Computed values

Calculations on a surface Ir atom (bonded to 9 Ir, and to N of the adsorbate; 1.1 Å below the adsorbate-free surface's top heavy atom) beside intact adsorbed NMe3 on O-covered Ir(111) (0.25 ML, fcc sites, 2×2) (θ = 0.98 nm⁻²) with PBEsol ΔSCF on r2SCAN+rVV10 geometries (remark: its lab check passed, but had no case like this) yield an Ir 4f7/2 core-electron binding energy (CEBE) from EF on a scale anchored to one measured line of 60.41 eV and an Ir 4f7/2 chemical shift referenced to the substrate's own Ir 4f7/2 line of -0.40 eV.